Computed values

LDA (VWN) run on ZnPbTi4N2 [P-6m2], O_N center, 25% O-doped finished: electronic DOS in a window of about ±0.4 eV centered on the Fermi energy = 0.626 states/eV per atom
DFT (PBEsol) run on LaPdIn2, thin film exposing the (001) face, ~11 Å thick, outermost In replaced by Sn finished: workfunction = 4.2 eV